With r2SCAN on HSE06 geometries, we obtain for a titanium interstitial defect (Ti_i) in monoclinic hafnium dioxide in P21/c (charge +3, spin 1/2, about C1 symmetry) a total spin-up minus spin-down population of the Hf atoms of 0.14 electrons, a total spin-up minus spin-down population of the O atoms of 0.16 electrons and a total spin-up minus spin-down population of the Ti atoms of 0.70 electrons.